Computed values

detailed balance with unit sticking on optB88-vdW//rev-vdW-DF2 run on SiHCl3 adsorbed on Si-terminated HfSi(210) (axes b < c < a) (remark: the same calculation in rev-vdW-DF2 missed its lab check on binding energies; some starts fell apart, so it may be short-lived) finished: base-10 logarithm of the desorption rate constant in s⁻¹ at 200 °C = -0.9, base-10 logarithm of the desorption rate constant in s⁻¹ at 300 °C = 2.1, base-10 logarithm of the desorption rate constant in s⁻¹ at 400 °C = 4.2
optB88-vdW//rev-vdW-DF2 run on reaction W(N(CH3)2)2* + H* → W(N(CH3)2)* + HN(CH3)2* on W(110) (remark: the same calculation in rev-vdW-DF2 missed its lab check; no saddle was found on the path) finished: ΔE_max of the proposed path vs. separately adsorbed reactants = 2.07 eV
RPBE-D3//r2SCAN+rVV10 run on α-cristobalite SiO₂(101) with 4.9 F per nm² and adsorbed PH₃, non-dissociative adsorption, θ = 0.61 nm⁻² (remark: not checked against measurements) finished: adsorption energy (negative if bound) = -0.21 eV
r2SCAN+rVV10 run on one Ir atom on suspended single-layer 1H-WSe₂ with one O substituting for Se on the upper side, at the preferred binding site finished: signed height from the midplane of the layer, positive above = 1.28 Å, Q_B(Ir) = -0.12 e, Ir magnetic moment (Hirshfeld) = 0.32 Bohr magnetons, total magnetization = 1 Bohr magnetons, shortest Ir–O interatomic distance = 1.96 Å, shortest Ir–W interatomic distance = 2.26 Å
r2SCAN run on H interstitial near the amorphous Al₂O₃/amorphous SiO₂ interface, 1.5 Å inside a-SiO₂ from interface 2, coordinated by 1 O (q = +1) or 1 Al (q = -1) (remark: one site in one model; a metastable level in HSE06; the H stays a proton, with its electrons on the stack's own atoms; the same calculation in HSE06 missed its lab check) finished: (0/-1) charge transition level above the VBM of amorphous Al₂O₃ = 1.71 eV
rev-vdW-DF2 run on a 5-atom Co cluster on monolayer WS2, lowest form found, unreacted with the surface (remark: the same calculation in r2SCAN+rVV10 missed its lab check) finished: cluster binding energy per atom vs. separated adatoms on the surface (positive = bound) = 0.64 eV, dissociation energy for loss of one atom as an isolated adatom = 0.68 eV, excess energy per atom relative to the bulk metal = 2.02 eV, energy released per atom on forming the adsorbed cluster from free gas-phase atoms (positive if exothermic) = 3.15 eV
r2SCAN with a full core hole run on non-crystalline In–Ga–Zn oxide with [In]:[Ga]:[Zn] = 3:1:1, O atom (neighbours Zn at 1.92 Å (which has 4 O), Zn at 1.94 Å (4 O), Zn at 1.96 Å (4 O), In at 2.17 Å (6 O); 2.98 Å from the defect) at an O vacancy (charge 0; the missing O was bonded to 2 In and 2 Zn; nearest metals In at 1.7 Å, Zn at 2.1 Å, In at 2.2 Å, Zn at 2.6 Å and Ga at 3.2 Å) (remark: such values missed their lab check; a learned potential made the glass) finished: O K-edge NEXAFS onset shift referenced to the same atom without the defect = -0.08 eV, shift in the center of gravity of the O K-edge absorption relative to the same atom without the defect = 0.06 eV
scalar-relativistic CCSD(T) run on Sr + I system (two neutral atoms in free space), head-on impact, CM-frame energies, lowest electronic state obtained (remark: not checked against measurements) finished: turning-point distance for a collision energy of 1 eV = 2.244 Å, turning-point distance for a collision energy of 3 eV = 2.139 Å, turning-point distance for a collision energy of 10 eV = 1.919 Å, turning-point distance for a collision energy of 30 eV = 1.628 Å, turning-point distance for a collision energy of 100 eV = 1.269 Å, turning-point distance for a collision energy of 300 eV = 0.967 Å
binary-encounter-Bethe (BEB) theory on Hartree-Fock orbitals with an ωB97M-V threshold run on gaseous ZrF4(CO), name: carbonyltetrafluorozirconium (remark: not checked against measurements; its ionization threshold is unsure; Hartree-Fock's electronic state may differ from DFT's) finished: Maxwellian EII rate coefficient at kT_e = 2 eV = 1.2e-17 m³/s, Maxwellian EII rate coefficient at kT_e = 3 eV = 2.6e-16 m³/s, Maxwellian EII rate coefficient at kT_e = 5 eV = 3.6e-15 m³/s, Maxwellian EII rate coefficient at kT_e = 10 eV = 3.3e-14 m³/s
LDA run on rutile-type TiO₂ with 2 Si substituted for Ti per 8 formula units, single stress-free SQS cell, Cm, axes as in undistorted rutile, a ≤ b (remark: the same calculation in PBEsol on the r2SCAN+rVV10 structure missed its lab check; its symmetry isn't settled) finished: high-frequency dielectric constant along a = 6.31, ε_∞ (E ∥ b) = 6.31, electronic (ion-clamped) permittivity along c = 7.38
RPBE on r2SCAN geometries run on tantalum interstitial in amorphous TaC, geometry-optimized from the largest cavities, site average (remark: not checked against measurements; a learned potential made the glass; the glass settled further at some sites) finished: formation energy in the Ta-rich limit (bulk Ta reference) = -0.81 eV
scalar-relativistic LDA run on He + Y system (two neutral atoms in free space), lowest-lying state found, unrestricted orbitals (remark: unlike r2SCAN's) finished: 2M_S at R = 0.9 Å = 1
HSE06-D3(BJ)//r2SCAN+rVV10 run on α-AlF₃(01-12) decorated with a single added AlF₃ unit, ligand transfer F* + SiCl4 → Cl* + SiFCl3, which hands Cl to the added Al atom (originally bonded to 5 F), in-plane supercell area: 1.92 nm2 (remark: r2SCAN+rVV10 missed its lab check on barriers; a higher saddle may lie on the way; the barrier may be largely the molecule's release from another site; the product has a lower form) finished: effective activation energy E_a,eff (largest uphill climb from any state to a later one, desorption included) = 1.36 eV
ωB97M-V//r2SCAN+rVV10 run on β-Si₃N₄ (0001) surface with NH₂ and NH densities of 6.0 and 6.0 nm⁻², respectively, reaction N-H* + SiH(NMe2)3 → N-SiH(NMe2)2* + HNMe2 (first ligand exchange), 1.50 nm² simulation cell (remark: not checked against measurements) finished: E_ads before reaction (negative = bound) = -0.66 eV, energy of the separated products relative to the separated reactants = -0.55 eV, E(adsorbed products) − E(separated reactants), before desorption = -0.94 eV, desorption energy of the volatile product = 0.39 eV
one-shot HSE06 on r2SCAN+rVV10 orbitals and geometries run on free-standing (11-20)-cut membrane of corundum-structured Al₂O₃ (R-3c) comprising 6 cationic layers, indexing cell 4.8 Å × 4.8 Å × 13.0 Å, H₂O uptake of 4 per 36 Å² per side (remark: not checked against measurements; some molecules are loosely bound and turn easily; sensitive to the arrangement of H; the k-mesh can miss a band edge) finished: ionization energy of the surface with the higher vacuum level = 7.40 eV, ionization potential (IP) at the face with the lower vacuum level = 6.87 eV, χ (face with higher E_vac) = 1.32 eV, electron affinity relative to the lower of the film's two vacuum levels = 0.80 eV, calculated bandgap (counting any surface states) = 6.07 eV
rev-vdW-DF2 run on N in place of one Si atom 1.6 Å below the Ni/Si-terminated NiSi(010) surface, axes b < a < c, N relaxes off the site (remark: this method missed its lab check on pure metals; metastable, as a structure with a displaced host atom lies lower) finished: ΔE_sub (N from NH₃(g) − 3/2 H₂(g), Si to Si(s)) = 2.23 eV, impurity segregation energy, E(this site) − E(same site type 5.0 Å deep) = -1.49 eV
DD-r2SCAN run on hexagonal La2O3 [P-3m1], Mn on La's site, net spin 2 μB at charge +4 and 1 μB at charge +3 (remark: the spin is unsure; may be a broken-symmetry spin state; such values missed their lab check) finished: E_em^vert (e⁻ capture, initial q = +4) = 3.89 eV
harmonic transition-state theory on rev-vdW-DF2 run on reaction SiCl* + H* → HCl* + Si* on Mo(111) (remark: this method missed its lab check on barriers; probably too high; only an estimate, as no saddle converged; a reactant or product has no intact minimum) finished: log10 of the forward rate constant in site⁻¹ s⁻¹ at 200 °C and unit coverages = -0.1, log10 of the forward rate constant in site⁻¹ s⁻¹ at 300 °C and unit coverages = 2.4, log10 of the forward rate constant in site⁻¹ s⁻¹ at 400 °C and unit coverages = 4.2
HSE06-D3//r2SCAN+rVV10 run on HF adsorbed on hydroxylated monoclinic HfO₂(-111), with 2.3 terminal OH, 2.3 bridging OH and 2.3 H₂O per nm², non-dissociative adsorption, θ = 0.76 nm⁻² (remark: not checked against measurements; at best metastable, as a reacted form is lower in r2SCAN+rVV10) finished: adsorption energy (negative if bound) = -0.78 eV
r2SCAN-D4/SMD//B3LYP-D4 with no outer waters run on aqueous conversion of [Hf(C10H12N2O8)(H2O)2] (dodecahedral, singlet, ligand bound by 2 amine N and 4 carboxyl O) to [Hf(C10H12N2O8)(H2O)] (pentagonal bipyramidal, singlet, ligand bound by 2 amine N and 4 carboxyl O), balanced by liquid water; ligand, in any protonation state: ethylenediaminetetraacetate (remark: not checked against measurements) finished: change in standard Gibbs free energy at 25 °C = 17.4 kJ mol⁻¹
a collision-limit estimate on ωB97M(2)//PBE0-D3(BJ) run on gas-phase reaction BMe2(dmp) → BMe2 + dmp, dmp: 3-dimethylaminopropyl (remark: not checked against measurements) finished: log₁₀ of the upper-bound high-pressure-limit rate coefficient in s⁻¹ at 200 °C = -32.0, log₁₀ of the upper-bound high-pressure-limit rate coefficient in s⁻¹ at 300 °C = -22.5, log₁₀ of the upper-bound high-pressure-limit rate coefficient in s⁻¹ at 400 °C = -15.8
r2SCAN run on copper interstitial in amorphous SnO₂, defect charge +2, ensemble average over cells (remark: not checked against measurements; a learned potential made the glass) finished: diffusion barrier for 10 Å of travel starting at the global-minimum site = 2.60 eV
r2SCAN on HSE06 geometries run on zinc-blende Si₀.₅Ge₀.₅ [F-43m, No. 216], Va_Si defect, an ordered alloy, charge -2, spin 1, about C3v symmetry, nucleus: Si with 4 Ge at 2.40 to 2.41 Å, 6.22 Å from the atom with the most spin, mean of 6 alike (remark: the ground state is unsure) finished: Voronoi atomic spin population ρ = 0.017 electrons
RPBE//rev-vdW-DF2 run on N-precovered Rh(111) (6.0 × 10¹⁴ N cm⁻²): N₂* → 2 N*, periodic surface cell of 1.01 square nanometres (remark: not checked against measurements; the layer rearranges into a lower form than its reference; the layer has a lower arrangement that the search missed) finished: reaction energy with each species adsorbed separately = 1.57 eV